Computed values

[HISS] α-quartz SiO2, O self-interstitial, net spin moment: 1 μB for charge -1, 0 μB for charge -2, metastable defect configuration for charge -2 (remark: such values missed their lab check): spectral width of the emission at T = 0 K (e⁻ capture, initial q = -1) = 0.74 eV, photoluminescence linewidth at 0 K for recombination of a valence-band hole with the defect in charge state -2 = 0.67 eV
[GGA-PBEsol] Al3Sc(111)/SiO2(0001) coincidence interface (α-quartz, O-terminated), Al on Sc site, 1 antisite/0.87 nm², 3:4 surface-cell match, twist angle 30°, strain in SiO2 of 1.7% and 1.7% (remark: not checked against measurements; an idealized interface, with no sites tried inside the SiO2; the partner has distorted; a lower structure may exist; the antisite atom relaxes over 1 Å off that site): lowest segregation energy, referenced to a substitutional site in bulk Al3Sc (negative values favour segregation) = -0.93 eV
[r²SCAN+rVV10] polar orthorhombic (space group No. 29, Pca2_1) ZrO2 containing Nb on 12.5% of cation sites and compensating cation-site vacancies on 3.12% of cation sites, relaxed lattice parameters and positions (zero stress), one Zr27Nb4O64 SQS, no configurational averaging: mean net Bader charge of Nb = 2.86 e, mean net Bader charge of Zr = 2.69 e, mean net Bader charge of O = -1.31 e
[transition-state theory on HSE06-D3(BJ)//r²SCAN+rVV10] Cl-terminated Si(001)-(2×1) stepped surface whose SB step edges are rebonded, reaction H(g) + Cl* → HCl(g) (abstraction by a radical) at a surface Si atom that is rebonded to a step, periodic surface cell, 4.73 nm² (remark: r2SCAN+rVV10 missed its lab check on barriers): common logarithm of the barrier-crossing frequency per free site, in s⁻¹, from the gas at 1 Torr and 400 °C = 3.3, common logarithm of the barrier-crossing frequency per free site, in s⁻¹, from the gas at 1 Torr and 600 °C = 4.0, common logarithm of the barrier-crossing frequency per free site, in s⁻¹, from the gas at 1 Torr and 800 °C = 4.4, common logarithm of the barrier-crossing frequency per free site, in s⁻¹, from the gas at 1 Torr and 1000 °C = 4.6
[r²SCAN] Al2O3 [R-3c], corundum-type structure, in shear on (0001) along [-1100], other stresses relaxed: small-strain shear modulus = 151 GPa
[GGA-PBEsol] wurtzite GaN with La on 8.33% of the cation sites, (0001) film at +1% biaxial strain, one quasi-random Ga44La4N48 cell, lowest unconstrained path found for polarization reversal in 48 formula units (remark: not checked against measurements): energy barrier for polarization reversal = 81.0 meV per formula unit
[r²SCAN ΔSCF] zinc-blende SiGe [F-43m], P on Si's site next to interstitial H, an ordered alloy, charge 0, atom: Ge with 1 P at 2.38 Å and 3 Si at 2.40 Å, 2.4 Å from the defect (remark: such values missed their lab check; one k-point can split like atoms by about 0.3 eV): Ge 2p core-level binding energy shift from the defect-free crystal = 0.22 eV, initial-state component of the germanium 2p XPS chemical shift, referenced to the defect-free host = 0.26 eV, final-state relaxation contribution to the Ge 2p BE shift from the perfect-lattice value = -0.04 eV
[r²SCAN+rVV10] Ag(100) + 9.0 Br/nm² (adsorbed on the bare surface), 1.33 nm^2 surface supercell (remark: a rebuilt layer, which a real surface needn't reach): nbb,broken per simulation cell = 20
[LDA] rock salt Al0.67Sc0.33N with In on 8.33% of the cation sites, stress-free, one quasi-random Al28Sc16In4N48 cell (remark: not checked against measurements): a = 4.231 Å
[scalar-relativistic MP2] an isolated pair of neutral B and Fe atoms, lowest electronic state found, relative to the separate atoms (remark: not checked against measurements): V(r = 0.35 Å) = 755.8 eV, V(r = 0.4 Å) = 538.8 eV, V(r = 0.45 Å) = 394.6 eV, V(r = 0.5 Å) = 291.7 eV, V(r = 0.6 Å) = 158.1 eV, V(r = 0.7 Å) = 85.73 eV
[r²SCAN] amorphous In-Zn oxide (In:Zn = 2:1), O atom (bonded to 4 In; 3.23 Å from the defect) at interstitial H (charge -1; as a hydroxyl; nearest metals Zn at 2.6 Å, In at 2.7 Å, In at 2.8 Å, Zn at 2.9 Å and In at 3.1 Å) (remark: not checked against measurements; a learned potential made the glass; it may ionize in a larger cell; metals trap two of the electrons, and in HSE06 such forms are almost never as stable as charge +1; without the cell's charged background, about 0.2 eV higher per unit of positive charge; with the core hole its sign may differ): initial-state chemical shift of the O 1s binding energy from its mean in the defect-free film = -0.17 eV, O 1s binding energy shift in the initial-state approximation, relative to the same atom without the defect = -0.45 eV
[r²SCAN+rVV10] bare copper(111), tetrakis(tert-butoxo)hafnium adsorbed on a full inhibitor layer of butylphosphonic acid (bound by BuPO3H2 → PC4H10O3* + ½ H2; 5.4 per nm²), simulation cell cross-section 1.48 nm²: minimum molecule–inhibitor H–H distance = 2.22 Å, elevation of the precursor's Hf above the highest non-hydrogen atom of the undisturbed layer = 4.6 Å, net molecular charge in the adsorbed state (Bader partitioning) = 0.01 e
[HSE06 on r²SCAN geometries] In-Ga-Zn oxide (amorphous, 2:2:1 metal atomic ratio), O atom (bonded to 1 In, 1 Ga and 1 Zn at 1.84 to 2.08 Å), undefected host, quenched structure no. 1 (remark: such values missed their lab check; a learned potential made the glass): ¹⁷O quadrupole coupling constant (C_Q) = 4.96 MHz
[GGA-PBEsol] Ruddlesden-Popper Ba3Ti2O7, (001) film at -2% biaxial strain, space group I4/mmm, the ideal Ruddlesden-Popper cell's axes a ≤ b, single domain at 0 K and fixed strain (remark: the same calculation in r2SCAN+rVV10 missed its lab check): smallest principal component of the static permittivity tensor = 35.9, intermediate principal static dielectric constant = 191, largest principal static dielectric constant = 202
[HSE06 on r²SCAN geometries] In-Ga-Zn oxide (amorphous, 1:3:6 metal atomic ratio), Ga atom (neighbours O at 1.82, 1.83, 1.90 and 1.91 Å; nearest metal Zn at 2.70 Å; 5.14 Å from the defect) at an O vacancy (charge +1; the missing O was bonded to 1 In and 2 Zn; nearest metals In at 2.0 Å, Zn at 2.5 Å, Zn at 2.9 Å, Zn at 2.9 Å and Zn at 3.0 Å) (remark: a learned potential made the glass; it may ionize in a larger cell; this form is never the stable one in HSE06): integrated s spin density within the atom's PAW sphere = 0.002 electrons, α minus β p-electron population in the atom's PAW sphere = 0.002 electrons, spin-up minus spin-down d occupation in the atom's PAW sphere = 0.001 electrons
[r²SCAN-D4/SMD//B3LYP-D4 with 12 explicit outer waters] reaction [TeOF3(OH)2]⁻ + HF ⇌ [TeOF4(OH)]⁻ + H2O in aqueous solution (remark: not checked against measurements, and ωB97M-V/SMD's mean absolute error on binding constants is 1.8 log units): base-10 logarithm of the equilibrium constant at 25 °C = -2.6
[r²SCAN + Landauer transport] hcp Ru (11-24)[1-100] symmetrical tilt grain boundary containing Al, substitutional solute on the Ru site, 1.55 atoms nm⁻² (remark: this method missed its lab check on pure metals' clean boundaries; may not be converged): solute-induced increase in specific grain boundary resistance = 0.063 fΩ m², specific resistance = 0.805 fΩ m², mean electron reflectivity = 58.7 %, conductance per area from the Landauer formula = 0.7282 ×10¹⁵ S/m²
[ωB97M-V/SMD//B3LYP-D4 with no outer waters] aqueous [Ru(H2PO4)(H2O)5]⁺, octahedral, singlet, ligand bound by 1 phosphoryl O, protonated at phosphoryl O ×2; ligand, in any protonation state: phosphate: ε_HOMO = -8.084 eV, ε_LUMO (orbital may be diffuse) = 0.448 eV, continuum solvation energy = -376.9 kJ/mol, magnitude of the dipole moment with the center of mass as origin = 12.43 D
[GGA-PBEsol] LuNiBC [P4/nmm], r2SCAN-optimized geometry: Fermi velocity averaged over the Fermi surface = 5.75 ×10⁵ m/s
[transition-state theory on r²SCAN+rVV10] clean TiN (100) facet, acetone adsorbed, simulation cell cross-section 1.16 nm² (remark: not checked against measurements): Arrhenius desorption activation energy of the intact molecule at 250 °C = 1.27 eV, base-10 logarithm of the Arrhenius A factor for non-dissociative desorption in s⁻¹ at 250 °C = 18.9, base-10 logarithm of the rate constant for desorption of the intact molecule in s⁻¹ at 150 °C = 3.7, base-10 logarithm of the rate constant for desorption of the intact molecule in s⁻¹ at 250 °C = 6.6, base-10 logarithm of the rate constant for desorption of the intact molecule in s⁻¹ at 350 °C = 8.6, base-10 logarithm of the rate constant for desorption of the intact molecule in s⁻¹ at 450 °C = 10.0
[optB88-vdW//rev-vdW-DF2] Cl–H bond scission in adsorbed HCl to give adatoms on iodine-precovered Rh(111) (6.0 I atoms/nm²), cell cross-section 1.01 nm^2 (remark: the same calculation in rev-vdW-DF2 missed its lab check on clean surfaces' barriers; any barrier to entering the layer is left out): transition-state energy relative to the gas-phase reactant = -0.27 eV
[B2GP-PLYP-D3(BJ)//ωB97X-D3(BJ)] gas-phase dissociative electron attachment e⁻ + Si(CH2Ph)(OMe)3 → Si(OMe)3⁻ + CH2Ph (remark: not checked against measurements; spin-contaminated): thermodynamic energy threshold E_thr at 0 K = 2.44 eV
[CCSD(T)//PBE0-D3(BJ)] gas-phase reaction Zn(N(CH3)2)(C2H5) → ZnH(N(CH3)2) + C2H4 (remark: the same calculation in ωB97M-V missed its lab check on main-group barriers): transition-state enthalpy relative to reactants at 298 K, one step = 200.1 kJ/mol
[ωB97M-V/SMD//B3LYP-D4] the aqueous cleavage of the Si-N bond of Si(CH3)3-NHSiH3 (a cluster model of SiCN) by H3PO4, 3 further explicit waters, etchant at 1 mol/L, direct path with no adduct (remark: this method missed its lab check; ωB97M-V's Si-N barriers are far below those from measured etch rates): ΔG‡ at 25 °C (maximum rise in G from the reactants or any prior minimum) = 46.1 kJ/mol, common logarithm of the transition-state theory (TST) rate per bond per second in 1 molar etchant at 25 °C = 4.7, per-bond log_10(k_TST/L mol⁻¹ s⁻¹) at 25 °C in the dilute limit = 4.7